Compound, Symmetry, Case, Theory, Remark, Result
antiferrodistortive SrTiO3, -, "iridium at the titanium position (Ir_Ti), charge +1, spin 1, about C1 symmetry, nucleus: Sr with 12 O at 2.64 to 2.87 Å, 3.4 Å from the atom with the most spin", HSE06 hybrid DFT, some of the distortion may be the host's own, net spin on the atom (in its Voronoi cell) 0.001 electrons
the reaction cyclo[CCCHCHCH]* → CCHCHCHC* on Al-terminated D023-ZrAl3(110), -, -, harmonic transition-state theory on r2SCAN+rVV10//rev-vdW-DF2, the same calculation in rev-vdW-DF2 missed its lab check on barriers, log10 of the forward rate constant in s⁻¹ (200 °C) 2.6; log10 of the forward rate constant in s⁻¹ (300 °C) 4.5; log10 of the forward rate constant in s⁻¹ (400 °C) 5.9; log10 of the backward rate constant in s⁻¹ (300 °C) 9.1
monoclinic HfO2, No. 14, "sulfur-vacancy pair (S_O–V_O), O sites: CN = 3 to Hf, d_avg = 2.08 Å, and CN = 3 to Hf, d_avg = 2.08 Å, M = 1 μB (q = +3), 0 μB (q = +2), metastable at q = +3", HSE06 hybrid DFT, "it has rearranged away from the named sites; one charge is never the lowest (negative U); the carrier changes its orbital on the way; the host also self-traps holes; from an extrapolated curve; such barriers missed their lab check, and real ones can be far lower", classical capture barrier from the configuration-coordinate curves (hole capture at charge +2) 0.02 eV
Al substituting for Si at the coincidence interface of Pnma NiSi(010) with two sheets of graphene, -, "one solute atom per 1.13 nm², matched at 4:21 surface cells, rotated by 12.6°, graphene strained by 2.4% and 1%", RPBE+D4, "the same calculation in r2SCAN missed its lab check; an idealized interface, with no sites tried inside the graphene", Rice-Wang change in the work of separation per solute atom (negative if embrittling) (solute on the NiSi fracture surface) -0.01 eV
an N vacancy with added Cl near the interface of Si3N4 on Si(001), -, 0.1 Å into the Si from interface 1, HISS, one site in one model; the defect moves or rebonds away from this site; includes a wider rearrangement of the stack; not checked against measurements, "passivation reaction energy (negative if exothermic) exchanging atoms with Cl2 molecules (Fermi level at mid-gap of Si) -2.67 eV; passivation reaction energy (negative if exothermic) from HCl, releasing 1/2 H2 (Fermi level at mid-gap of Si) -1.65 eV"
TaN, P-62m, Pt migration by the interstitial mechanism, r2SCAN meta-GGA, not checked against measurements, "migration barrier (along [001]) 3.23 eV; upper bound on the migration barrier (in all three dimensions) 4.06 eV; energy of the true interstitial above the lowest form, where it takes a host atom's site 1.82 eV; migration barrier as a true interstitial, never resting on a host atom's site 2.04 eV"
beta-Ga2O3, -, "lead at the gallium position (Pb_Ga), charge 0, spin 1/2, on the Ga site with 6 O at a mean 2.00 Å, about Cs symmetry, nucleus: O with 3 Ga at 1.87 to 2.07 Å and 1 Pb at 2.28 Å, 2.28 Å from the atom with the most spin", HSE06 hybrid DFT, this charge is never the stable one, isotropic ¹⁷O hyperfine coupling a -56.8 MHz; axial ¹⁷O hyperfine coupling b (A∥ = a + 2b) -14.2 MHz; quadrupole coupling eQVzz/h of ¹⁷O -2.63 MHz; field-gradient asymmetry η 0.47; net spin on the atom (in its Voronoi cell) 0.085 electrons; net s spin on the atom (in its PAW sphere) 0.007 electrons
amorphous-phase ZrSiO4, -, "one H2 molecule, at one cell's bottleneck, in a ring of 2 Zr, 3 Si and 5 O atoms, centred 1.96 Å from the nearest atom of the undisturbed glass, closest contact H to O 2.12 Å", PBE0-D3(BJ) on r2SCAN+rVV10 geometries, not checked against measurements; a learned potential made the glass, "barrier to permeation (highest point of the easiest path through the glass, relative to the free gas) 0.73 eV; barrier to diffusion (highest point of the easiest path through the glass, relative to the lowest site) 0.84 eV"
adsorbate-free W(110), -, "band of the bend of CH bonded to two C and W (the 6th highest in wavenumber of 7 such; one mode per cell) at the reacting site after the step aniline → NHPh* + H* (aniline dissociates at a bond to H), cell area 1.1 nm²", DFT (PBEsol), not checked against measurements; the product may have lower forms, "infrared intensity (per cell, field normal to the surface) 3.5 km/mol"
amorphous MgSiO3, -, "one N2 molecule, at one cell's lowest site, centred 2.58 Å from the nearest atom of the undisturbed glass, closest contact N to Mg 2.44 Å", r2SCAN+rVV10, not checked against measurements; a learned potential made the glass, "solution energy (from the free gas, negative if bound) -0.28 eV; zero-point correction to the solution energy 0.05 eV"
prereaction complex for gas-phase formation of Sc(NH2)3 and HCl from Sc(NH2)2Cl and NH3 by protonolysis, -, spin multiplicity 1, r2SCAN-D4//ωB97X-D3(BJ), not checked against measurements, enthalpy at 298 K relative to the separated reactants -114.8 kJ/mol
a-InZnO (In:Zn = 1:3), -, "Zn atom (bonded to 4 O; to 5 O without the defect; 3.28 Å from the defect) at interstitial H (charge -1; as a hydroxyl; nearest metals Zn at 2.4 Å, Zn at 2.7 Å, Zn at 2.7 Å, In at 2.8 Å and In at 2.9 Å)", LAK on r2SCAN geometries, "such values missed their lab check; a learned potential made the glass; it may ionize in a larger cell; metals trap two of the electrons, and in HSE06 such forms are almost never as stable as charge +1; includes a lasting rearrangement of the glass", quadrupole coupling C_Q of ⁶⁷Zn -21.5 MHz
interstitial W atom in organosilicate glass (SiCOH) with 25% CH2 bridges, -, "+2 charge state, Fermi level at the middle of the gap, averaged over supercells using the most stable site in each", r2SCAN+rVV10 on r2SCAN geometries, not checked against measurements; the glass is a bond-switching model, solution energy (against bulk W) 7.58 eV; solution energy (against a free W atom) -0.77 eV
Al8SbAs7, F-43m, "Sn on Sb's site, an ordered alloy", DD-RSH-CAM, a lower state may be missing; this method missed its lab check on levels, zero phonon line (electron capture at charge 0) 0.96 eV; relaxation energy (electron capture at charge 0) 0.29 eV; mean phonon energy (electron capture at charge 0) 39 meV; lower bound on the Huang Rhys factor (electron capture at charge 0) 7.5; classical barrier to nonradiative capture (electron capture at charge 0) 0.37 eV; emission peak if radiative (electron capture at charge 0) 0.66 eV
a-GaZnO (Ga:Zn = 1:2), -, "Zn atom (bonded to 4 O at 1.90 to 2.08 Å), quenched sample no. 6, free of defects", LAK on r2SCAN geometries, such values missed their lab check; a learned potential made the glass, quadrupole coupling C_Q of ⁶⁷Zn 23.9 MHz
(110) face of GaSb with no preadsorbed species, -, "etch step *GaBr + HBr(g) → *GaBr-Br + H (on 1 Sb), where Br is shared with Ga (HBr splitting its H-Br bond; once the site has reacted with 1 HBr), 1.58 nm² surface cell", transition-state theory on RPBE//r2SCAN+rVV10, not checked against measurements; a barrierless path may exist; a higher saddle may lie on the way; the molecule first splits at other atoms; the saddle covers only a later part of the step, "log10 of the rate of crossing the barrier in s⁻¹ (from the gas at 1 Torr, per free site, 250 °C) 0.9; log10 of the rate of crossing the barrier in s⁻¹ (from the gas at 1 Torr, per free site, 600 °C) 1.7; log10 of the rate constant of crossing the barrier in s⁻¹ (from the start of the path, 25 °C) 0.9; log10 of the rate constant of crossing the barrier in s⁻¹ (from the start of the path, 250 °C) 6.0; log10 of the rate constant of crossing the barrier in s⁻¹ (from the start of the path, 600 °C) 8.6"
MgO, Fm-3m, "Ti on Mg's site next to a vacancy of Mg, charge 0, atom: O with 1 Ti at 1.89 Å and 4 Mg at 2.05 to 2.25 Å, 1.9 Å from the defect", HSE06 ΔSCF on r2SCAN geometries, such values missed their lab check, core-level O 1s binding-energy shift (relative to the perfect crystal) 0.39 eV
bixbyite In2O3, No. 206, "rhenium at the indium position (Re_In), 6-fold O-coordinated In site, mean distance 2.19 Å, total magnetic moment 1 μB for q = +3 and 2 μB for q = +2", r2SCAN meta-GGA, such values missed their lab check, "relaxation energy (charge +3, from the geometry of charge +2) 0.85 eV; Huang Rhys factor (charge +3, from the geometry of charge +2) 20; effective phonon energy (charge +3, along the +3/+2 configuration coordinate) 38 meV; effective phonon energy (charge +2, along the +3/+2 configuration coordinate) 37 meV"
CH2OH adsorbed on Ru(0001) with an Cl precoverage of 5.9 nm⁻², -, surface cell area 1.02 nm², RPBE//rev-vdW-DF2, the same calculation in rev-vdW-DF2 missed its lab check on clean surfaces, "formation energy (against CH4(g), H2O(g) and H2(g)) 1.86 eV; change in adsorption energy from the clean surface (positive if weaker) 0.15 eV"
theta-Al2O3, -, "gallium-vacancy pair (Ga_Al–V_Al), charge -2, spin 1/2, on the Al site with 4 O at a mean 1.77 Å and the Al site with 4 O at a mean 1.77 Å, about C1 symmetry, nucleus: Al with 6 O at 1.81 to 2.09 Å, part of the defect, 6.33 Å from the atom with the most spin", r2SCAN on HSE06 geometries, the isotropic part lacks core polarization, isotropic ²⁷Al hyperfine coupling a -0.17 MHz; axial ²⁷Al hyperfine coupling b (A∥ = a + 2b) 0.07 MHz
"hydroxylated monoclinic ZrO2(-111), with 4.5 bridging OH per nm²", -, "reaction O-H* + ZnEt2 → O-ZnEt* + C2H6 (first ligand exchange), 1.33 nm² supercell", transition-state theory on r2SCAN+rVV10, this method missed its lab check on barriers; a higher saddle may lie on the way; a lower path may exist, "log10 of the rate constant of crossing the barrier in s⁻¹ (from the adsorbed state, 100 °C) -2.0; log10 of the rate constant of crossing the barrier in s⁻¹ (from the adsorbed state, 200 °C) 1.0; log10 of the rate constant of crossing the barrier in s⁻¹ (from the adsorbed state, 300 °C) 3.0; log10 of the rate constant of crossing the barrier in s⁻¹ (from the adsorbed state, 400 °C) 4.4"
amorphous In-Ga-Zn oxide (In:Ga:Zn = 2:1:3), -, "O atom (bonded to 2 In and 1 Ga; to 2 In, 1 Ga and 1 Zn without the defect; 3.06 Å from the defect) at interstitial H (charge -1; as a hydroxyl; nearest metals Zn at 2.5 Å, Ga at 2.7 Å, Zn at 2.7 Å, In at 2.9 Å and In at 2.9 Å)", LAK on r2SCAN geometries, "such values missed their lab check; a learned potential made the glass; it may ionize in a larger cell; metals trap two of the electrons, and in HSE06 such forms are almost never as stable as charge +1; includes a lasting rearrangement of the glass", quadrupole coupling C_Q of ¹⁷O 3.95 MHz
"TS2 (aqueous Si–O cleavage by HF2⁻, SiF3-OSi(OH)3 cluster model of SiO2)", -, "no further explicit waters, etchant at 1 mol/L, associative path; at this point: Si-F forms and H transfer", B3LYP-D4/C-PCM, -, Si-O distance (bond to the leaving group) 1.829 Å; magnitude of the imaginary frequency 824 cm-1; Si-F distance (forming bond) 2.093 Å; angle between the forming bond and the bond to the leaving group 69 degrees
the product complex of the gas-phase protolysis Cu(P(CH3)3)Cp + HI → Cu(P(CH3)3)I + CpH, -, singlet, ωB97M-V//ωB97X-D3(BJ), not checked against measurements, enthalpy at 298 K relative to the separated reactants -122.4 kJ/mol
surface reaction NH3* + I* → NH2* + HI* on an Al/Cu-terminated η2-CuAl(001) slab in the b < c < a axis setting, -, -, harmonic transition-state theory on r2SCAN+rVV10//rev-vdW-DF2, the same calculation in rev-vdW-DF2 missed its lab check on barriers, "log10 of the backward rate constant in s⁻¹ (300 °C, per site at unit coverages) 9.4"
monolayer HfS2 on a polar monolayer of CuGaP2Se6, -, "√3×√3 on 1×1 cells, rotated by 30°, the polar layer strained to fit, the polar layer's dipole away from HfS2, which lies on its side without the Cu", r2SCAN+rVV10, not checked against measurements, interlayer binding energy 16.88 meV/Å²; interlayer spacing between the facing atomic planes 3.180 Å; electrostatic potential step (vacuum above minus below) -0.427 V; electron transfer from the polar layer to HfS2 2.25 ×10¹² cm⁻²
a-ZrO2 on a-Al2O3, -, O atom (bonded to 2 Al at 1.72 to 1.76 Å with an angle of 139°; 5.2 Å from the defect's centre; 5.5 Å into the amorphous Al2O3 from the interface) at an O vacancy (charge 0; 3.0 Å into the amorphous Al2O3 from the interface) in a stack, HSE06 ΔSCF, atoms' shifts narrowly missed their lab check; one small model of the interface; includes this model's interface dipole, core-level O 1s binding-energy shift (relative to the mean line inside the amorphous ZrO2 without the defect) 0.28 eV
4H-SiC, -, "beryllium-phosphorus pair (Be_Si–P_C), most favourable atomic arrangement for each defect charge", HSEsol, the spin is unsure; not checked against measurements, "relaxation volume (charge +1, Fermi level at the valence band top) 6.2 Å³; relaxation volume (charge +1, Fermi level at the conduction band bottom) 6.6 Å³; slope of the formation energy with tensile biaxial strain in the (001) plane (charge +1, Fermi level at the valence band top) -127 meV/%; slope of the formation energy with tensile strain under uniaxial stress along [100] (charge +1, Fermi level at the valence band top, minimum over orientations) -151 meV/%; slope of the formation energy with tensile strain under uniaxial stress along [100] (charge +1, Fermi level at the valence band top, maximum over orientations) 0 meV/%"
beta-Si3N4, P63/m, "Ti on Si's site next to a vacancy of N, on the N site with 3 Si neighbours at a mean 1.73 Å, net spin 0 μB at charge -1 and 1 μB at charge -2, in a metastable form at charge -2", HSE06 + one-dimensional multiphonon theory, "other routes probably dominate; depends on where the coupling is taken; such values missed their lab check badly, and real capture can be far faster", direct multiphonon capture cross-section at 300 K (electron capture at charge -1) 3.8e-23 cm²; direct multiphonon capture cross-section at 150 K (electron capture at charge -1) 4.2e-24 cm²; direct multiphonon capture cross-section at 450 K (electron capture at charge -1) 1.5e-22 cm²; direct multiphonon capture coefficient at 300 K (electron capture at charge -1) 5.3e-16 cm³/s; activation energy of the capture cross-section near 300 K (electron capture at charge -1) 0.08 eV
"Si(100)-(2×1), with one F on each dimer atom", -, "C atom (in C2H5O; bonded to 3 H and C) of reacted Si(OEt)4 (split into C6H15FO3Si (with F from the slab, with no bond to the surface) and C2H5O (on Si)), coverage 0.85 per nm²", r2SCAN ΔSCF on r2SCAN+rVV10 geometries, "its lab check passed, but had no case like this; other products may be lower", "core-level C 1s binding energy (from the vacuum level of the adsorbate-free surface, calibrated to one measured line) 290.08 eV"
SiHCl3 adsorbed on Ru/Si-terminated CsCl-type RuSi(110) precovered with 16.5 Ru per nm², -, 0.97 nm² cell, RPBE//rev-vdW-DF2, the same calculation in rev-vdW-DF2 missed its lab check on clean surfaces; the program warned about an electronic state; an adsorbed state may be short-lived; it may split as it lands, adsorption energy (negative if bound) 0.37 eV
AlN, -, "calcium-hydrogen pair (Ca_Al–H_i), charge -1, spin 1/2, about Cs symmetry, nucleus: Al with 4 N at 1.82 to 1.91 Å, 3.91 Å from the atom with the most spin, mean of 2 alike", DD-PBE0 on HSE06 geometries, this charge is never the stable one; the isotropic part lacks core polarization, isotropic ²⁷Al hyperfine coupling a 38.2 MHz; axial ²⁷Al hyperfine coupling b (A∥ = a + 2b) 3.93 MHz